Computed values

When Co₂Fe₂Ni₂PdPt (#160) is calculated with r²SCAN+rVV10, the net spin moment is 1.45 μB per atom. When B20 nickel monosilicide is calculated with LDA, the mean density of states in a window of roughly ±0.2 eV centred on EF is 0.319 states/eV per atom. When the neutral arsenic self-interstitial (Asᵢ) in AlAsB₂Sb₂ (#156) (24-atom cell, from the pure elements) is calculated with PBE+D2 (remark: doubtful: it includes the strain energy of another functional's geometry), the formation energy is 3.57 eV. When BaO₉Sr₂Ti₃ (#123) is calculated with HSE06, the computed width of the largest electronic gap close to EF is 3.240 eV and the computed HOMO-LUMO gap is 3.240 eV. When NbRu₂ScSi₂ (#31) is calculated with r²SCAN, the computed band gap is 0.00 eV. When a neutral As vacancy in zinc-blende GaAs (F-43m) (32-atom cell) is calculated with PBE (remark: doubtful), the cell spin magnetic moment is 0.315 Bohr magnetons and the largest on-site spin moment is 0.021 Bohr magnetons. We ran HSEsol on a neutral titanium antisite on the calcium site (Ti_{Ca}) in ordered Sr₀.₅Ca₀.₅TiO₃ (#121) (40-atom cell) (remark: doubtful: the moment doesn't fit the electron count, so bands are partly filled on this k-mesh) and found that its computed width of the largest electronic gap close to EF is 2.326 eV, its computed HOMO-LUMO gap is 0.000 eV, its cell spin magnetic moment is 1 Bohr magnetons and its largest on-site spin moment is 0.706 Bohr magnetons. We ran PBEsol on bismuth substituting for germanium (Bi_{Ge}) in Al₂Ge₂Y (#164) (1 in 12) and found that its mean density of states in a window of roughly ±0.4 eV centred on EF is 0.328 states/eV per atom. We ran HSE06@PBE on the (1 1 0) surface plane of zinc blende cadmium selenide (10.8 Å film) and found that its computed minimum direct band gap is 2.013 eV. In the lab, bulk CdSe (zincblende, F-43m) shows a band gap of 1.7 eV (300 K). When Br substituting for S (site 1 of 3) in Pb4SnS3Te2 (Fmm2) (1 in 9) is calculated with PBE, the computed HOMO-LUMO gap is 0.000 eV. When an atomically thin sheet of AlBP₂ is calculated with PBEsol, the conduction band minimum below the vacuum level is 3.68 eV. When the (10-10) surface plane of CHf₂N (#164) (8.2 Å film) is calculated with PBEsol, the mean density of states in a window of roughly ±0.2 eV centred on EF is 0.601 states/eV per atom. When the (1 1 0) surface plane of CuNiZn₂ (#47) (8.3 Å film) is calculated with PET-OMat-S (machine-learned potential), the surface energy per unit area is 1.22 J/m². When the (1 1 0) surface plane of ordered Ba₀.₅Sr₀.₅FCl (#74) (4.3 Å film) is calculated with HSE06@PBE, the ionization potential is 8.51 eV. When the (1 0 0) surface plane of tungsten digermanide (#139) (8.4 Å film) is calculated with r²SCAN+rVV10, the mean density of states in a window of roughly ±0.2 eV centred on EF is 0.498 states/eV per atom. We ran RPBE on the (110) surface of TiCoCuAl (P4mm) (4.0 Å film) and found that its mean density of states in a window of roughly ±0.2 eV centred on EF is 0.888 states/eV per atom.